{"compound": "Ru3Mo(0001) surface", "space_group": "P6_3/mmc", "system": "10.7 Å film", "method": "DFT-PBE", "workfunction [eV]": 4.63}
{"compound": "Sc2CN", "space_group": "P4/mmm", "system": "(110) surface, 6.9 Å film", "method": "PET-MAD-S 1.6 (machine-learned potential)", "surface energy σ [J/m²]": 1.45}
{"compound": "SnFe3(0001) surface", "space_group": "P6_3/mmc", "system": "8.5 Å film", "method": "DFT (LDA)", "magnetic moment [μB/atom]": 1.60}
{"compound": "Pd8PI", "space_group": "P-4", "system": "Te substituting for P, 1 in 4", "method": "DFT-PBE", "substitutional energy [eV]": 1.60}
{"compound": "AlScY2N4", "space_group": "Cm", "method": "DFT-PBEsol", "reciprocal of the direction-averaged inverse hole effective mass [m_0]": 0.633}
{"compound": "Sn2HfS5Se", "space_group": "P3m1", "system": "neutral tin self-interstitial (Sn_i), 36-atom cell", "method": "r2SCAN+D3(BJ)", "calculated electronic gap between occupied and empty levels [eV]": 0.000}
{"compound": "hexagonal lithium phosphide(10-10) surface", "system": "7.3 Å film", "method": "DFT-PBEsol", "surface energy σ [J/m²]": 1.39}
{"compound": "lead sesquioxide(010) surface", "space_group": "P2_1/c", "system": "5.8 Å film", "method": "DFT-PBE", "electron affinity (EA) [eV]": 4.41}
{"compound": "B19 IrMo(001) surface", "space_group": "Pmma", "system": "19.2 Å film", "method": "DFT-r2SCAN", "workfunction [eV]": 4.99}
{"compound": "Zr4S4TeSe3", "system": "2D sheet", "method": "revTPSS", "calculated band-gap energy [eV]": 0.39}
{"compound": "Al2V3TiC2", "space_group": "P3m1", "system": "neutral aluminum-on-vanadium antisite defect (Al_V) (site 1 of 3), 32-atom cell, from the pure elements", "method": "SevenNet-l3i5 (machine-learned potential)", "formation enthalpy [eV]": 1.32}
{"compound": "In4TeSe2S", "space_group": "Pm", "system": "2D sheet, 2 layers", "method": "PBE0@PBE", "calculated band-gap energy [eV]": 2.22}